* C2(ads) → 2 C(ads) on Co(0001): r²SCAN+rVV10//rev-vdW-DF2 (remark: the same calculation in rev-vdW-DF2 missed its lab check; its magnetic state may differ from rev-vdW-DF2's) activation barrier from the adsorbed reactant 2.15 eV
* reaction Ru(PhEt)(chd)* → Ru(cyclo[CH2CHCHCHCHCH])(PhEt)* + H* on Ru(0001) precovered with 3.8 NH per nm², 1.59 nm² cell, PhEt: ethylbenzene, chd: 1,3-cyclohexadiene: r²SCAN+rVV10//rev-vdW-DF2 (remark: the same calculation in rev-vdW-DF2 missed its lab check on clean surfaces' barriers) activation barrier from the adsorbed reactant 1.19 eV, energy of the transition state less that on the clean surface, both relative to the gas 0.51 eV
* reaction MoCp(CO)(NO)* → MoCp(NO)* + CO* on Mo(110): optB88-vdW//rev-vdW-DF2 (remark: the same calculation in rev-vdW-DF2 missed its lab check) activation barrier from the adsorbed reactant 0.86 eV
* reaction CO* → C* + O* on Si-terminated PtSi(011) (axes b < a < c): RPBE//rev-vdW-DF2 (remark: the surface itself rearranges; a much lower path may exist) activation barrier from the adsorbed reactant 2.52 eV, energy of the transition state relative to the gas-phase reactant 2.17 eV
* dissociation of adsorbed CH2CCH2 into adsorbed CH2CCH and H on Mo/N-terminated β-Mo2N(001): RPBE//rev-vdW-DF2 activation barrier from the adsorbed reactant 0.51 eV, energy of the transition state relative to the gas-phase reactant -1.28 eV
* the reaction CuO(Me-amd)* → CuO* + Me-amd* on Cu(111), Me-amd: N,N'-dimethylacetamidinate: optB88-vdW//rev-vdW-DF2 (remark: the same calculation in rev-vdW-DF2 missed its lab check) activation barrier from the adsorbed reactant 0.79 eV
* PF_ads → F_ads + P_ads on CoAl(110), Al/Co-terminated: optB88-vdW//rev-vdW-DF2 (remark: the same calculation in rev-vdW-DF2 missed its lab check; the saddle is mainly another motion than the bond's breaking) activation barrier from the adsorbed reactant 0.12 eV
* the reaction Ir(EtCp)(cod)* → Ir(cyclo[CCH2CH2CHCHCH2CH2CH])(EtCp)* + H* on Ir(111) precovered with 5.0 O per nm², 1.61 nm² cell, cod: 1,5-cyclooctadiene: r²SCAN+rVV10//rev-vdW-DF2 (remark: the same calculation in rev-vdW-DF2 missed its lab check on clean surfaces' barriers; the barrier may be too high, as the path starts above the reactants' lowest state) activation barrier from the adsorbed reactant 0.83 eV, energy of the transition state less that on the clean surface, both relative to the gas 0.23 eV
* CH2NH(a) → CHNH(a) + H(a) on the Al-terminated (110) face of Al3Ta: rev-vdW-DF2 (remark: this method missed its lab check) activation barrier from the adsorbed reactant 1.04 eV, energy of the transition state relative to the gas-phase reactant -0.54 eV
* reaction SiHCH3* → SiCH3* + H* on Si-terminated ZrSi2(021) (axes c < a < b): optB88-vdW//rev-vdW-DF2 (remark: the same calculation in rev-vdW-DF2 missed its lab check) activation barrier from the adsorbed reactant 0.31 eV
* breakdown of CH3NC(CH3)NCH2 already adsorbed on Al-terminated θ-CuAl2(001) into co-products CH3CNCH3* and CH2N*: optB88-vdW//rev-vdW-DF2 (remark: the same calculation in rev-vdW-DF2 missed its lab check) activation barrier from the adsorbed reactant 0.87 eV, energy of the transition state relative to the gas-phase reactant -2.68 eV
* the reaction SiBrI* → SiI* + Br* on Si/Ti-terminated C54-TiSi2(131) (axes a < b < c): RPBE//rev-vdW-DF2 (remark: a bond is so stretched that an adsorbate may be little more than its pieces; the barrier may be far too high, as the path may not begin at the reactant's lowest pose; the saddle is mainly another motion than the bond's breaking) activation barrier from the adsorbed reactant 0.72 eV
* surface reaction BO(ads) → B(ads) + O(ads) on Rh(111): rev-vdW-DF2 (remark: this method missed its lab check) activation barrier from the adsorbed reactant 2.23 eV
* SiH3SiH2* → SiH3* + SiH2* on the Sc/Si-terminated ScSi(010) surface (lattice parameters c < a < b): optB88-vdW//rev-vdW-DF2 (remark: the same calculation in rev-vdW-DF2 missed its lab check) activation barrier from the adsorbed reactant 0.80 eV
* MoSi2(10-11) surface reaction SiFI3* → SiFI2* + I* (hexagonal crystal structure, Si-terminated slab): rev-vdW-DF2 (remark: this method missed its lab check) activation barrier from the adsorbed reactant 0.51 eV, energy of the transition state relative to the gas-phase reactant -0.18 eV
* cyclo[CH(SiH2)CHCHCHCH](ads) → C5H5(ads) + SiH2(ads) over Si-terminated NiSi2 (111): optB88-vdW//rev-vdW-DF2 (remark: the same calculation in rev-vdW-DF2 missed its lab check) activation barrier from the adsorbed reactant 1.25 eV